Computed values

ZrTiSnS6 (P3m1)
functional: LDA
calculated band gap: 0.4 eV

TiNi4Al3 (I4/mmm), on the lattice of TiNi4In3
functional: BEEF-vdW
calculated band gap: 0.0 eV